DFT results

compound, system, theory, remark, result
silicon (100)-(2×1) with a single hydrogen on each dimer atom, "etch step (*Si)Si(OH)3 + H2O2(g) → *Si(OH) + Si(OH)4(g) (H2O2 breaking the last Si-Si back bond; once the site has reacted with 2 H2O), periodic surface cell, 1.18 nm² in area", transition-state theory on HSE06-D3(BJ)//r²SCAN+rVV10, r2SCAN+rVV10 missed its lab check on barriers; a lower path may exist, "lg(r/s⁻¹) per free surface site at 25 °C, starting from the gas at a pressure of 1 Torr -10.2; lg(r/s⁻¹) per free surface site at 250 °C, starting from the gas at a pressure of 1 Torr -5.4; lg(r/s⁻¹) per free surface site at 600 °C, starting from the gas at a pressure of 1 Torr -2.7; log10 of the surface reaction rate constant in s⁻¹ at 25 °C, from the adsorbed state -5.6; log10 of the surface reaction rate constant in s⁻¹ at 250 °C, from the adsorbed state 1.8; log10 of the surface reaction rate constant in s⁻¹ at 600 °C, from the adsorbed state 5.8"
SiO2(101) surface (α-cristobalite) bearing 4.9 OH/nm² as single silanols, "reaction O-HfCl3* + iPrOH → O-HfCl2(OiPr)* + HCl (co-reactant's ligand exchange; following O-H* + HfCl4 → O-HfCl3* + HCl; the grafted Hf is bonded to one O and one OH of the surface), slab model with a 1.63 nm² lateral cell", transition-state theory on HSE06-D3(BJ)//r²SCAN+rVV10, r2SCAN+rVV10 missed its lab check on barriers; the products lie above the transition state, "log rate (base 10, s⁻¹ per free site) with the gas at 1 Torr as the initial state, at 200 °C 2.4; log rate (base 10, s⁻¹ per free site) with the gas at 1 Torr as the initial state, at 300 °C 2.0; log rate (base 10, s⁻¹ per free site) with the gas at 1 Torr as the initial state, at 400 °C 1.8; log10 of the surface reaction rate constant in s⁻¹, starting from the adsorbed state, at 100 °C 1.2; log10 of the surface reaction rate constant in s⁻¹, starting from the adsorbed state, at 200 °C 3.7; log10 of the surface reaction rate constant in s⁻¹, starting from the adsorbed state, at 300 °C 5.3"